Simulation summary

SrSn0.875Zr0.125O3 (I4/mcm), randomly mixed alloy
functional: HSE
remark: The cell didn't keep the structure that is given, since the atoms of one kind of site moved 0.38 Å together and its atoms lie 0.29 Å (rms) from their sites, so its values are those of a distorted form
calculated E_gap: 3.91 eV

LiCaUF8 (I-4), (101)-oriented surface, outermost layer F, subsurface F and F, from the bulk band edges
functional: r²SCAN+U
ionization energy: 8.45 eV

alpha-Al2O3 (R-3c), C on Al's site next to interstitial O
functional: PBE0
remark: the host may rearrange around C_Al–O_i(+3)
association energy (energy released on pairing) for (C_Al-O_i)^{3+} from C_Al^{2+} + O_i^{1+}: 1.29 eV

CuAu-I ordered InGaAs2, defect pair of sulfur incorporated on the arsenic sublattice and a missing gallium atom (SAs–VGa), ordered alloy
functional: HSE
remark: shallow levels aren't counted
lowest stable charge state q_min: -2 e

ZnO (zinc oxide), defect pair of magnesium incorporated on the zinc sublattice and sulfur incorporated on the oxygen sublattice (MgZn–SO)
functional: PBE0
metastable (2+/1+) level relative to the valence band maximum: 0.49 eV
metastable (1+/0) level relative to the valence band maximum: 0.37 eV

RbDyS2 (R-3m), missing rubidium atom (VRb), in the growth environment that most promotes this defect
functional: r²SCAN+rVV10 with HSE06 band edges
ΔE_f(q = +1) with the Fermi energy at the VBM: 0.91 eV
ΔE_f(q = 0) with the Fermi energy at the VBM: 1.22 eV
ΔE_f(q = -1) with the Fermi energy at the VBM: 1.59 eV

Ga2CrMoO6 (C2/c), (001)-oriented surface, outermost layer 3 O, subsurface Ga
functional: r²SCAN+U
E_surf: 1.72 J/m^2

BaAgScSe3 (P2_1/m), strontium incorporated on the silver sublattice (SrAg), in the growth environment that most promotes this defect
functional: r²SCAN+rVV10 with HSE06 band edges
ΔE_f(q = +1) with the Fermi energy at the VBM: 2.10 eV
ΔE_f(q = 0) with the Fermi energy at the VBM: 3.49 eV

chalcopyrite copper indium telluride, (001)-oriented surface, outermost layer a half layer of Te, subsurface CuIn
functional: r²SCAN+rVV10
calculated band gap at the surface: 0.46 eV

SrAl2S4 (Fddd), interstitial Al
functional: r²SCAN with HSE06 band edges
no-phonon line energy for hole trapping by the defect in charge state -1: 2.85 eV
lattice relaxation energy for hole capture by the -1 charge state: 0.78 eV
peak emission energy E_em for hole capture at charge -1 (if radiative): 2.08 eV
photoluminescence linewidth at 300 K for recombination of a valence-band hole with the defect in charge state -1: 0.50 eV

Y2(CN2)3 (yttrium carbodiimide) (C2/m), (010)-oriented surface, outermost layer Y2(CN2)3, subsurface Y2(CN2)3, from the bulk band edges
functional: r²SCAN
ionization energy: 5.52 eV

shandite Rh3Sn2S2 (R-3m), S migration by the vacancy mechanism, path: the easiest
functional: r²SCAN on a learned potential's paths
migration energy: 1.87 eV

BaAgInGe2 (I-4m2), (112)-oriented surface, outermost layer Ge, subsurface BaAgIn
functional: r²SCAN
direction-averaged surface stress (tensile positive): 1.7 N/m

BaPdTe (I4_1md), bromine incorporated on the tellurium sublattice (BrTe)
functional: r²SCAN+rVV10 with HSE06 band edges
(1+/0) level relative to the valence band maximum: 1.07 eV
(1+/0) level's depth below the conduction band minimum: 0.01 eV

Sr2ZnHfS5 (Cmc2_1), (100)-oriented surface, outermost layer a half layer of Sr2ZnHfS5, subsurface Sr2ZnHfS5
functional: r²SCAN
change in distance of the outermost Sr atoms from the slab midplane on relaxation: -0.17 Å
change in distance of the outermost Hf atoms from the slab midplane on relaxation: -0.61 Å
change in distance of the outermost Zn atoms from the slab midplane on relaxation: -0.36 Å

Nb6InSb (Pm-3), (110)-oriented surface, outermost layer InSb, subsurface 2 Nb
functional: r²SCAN
work function Φ: 4.42 eV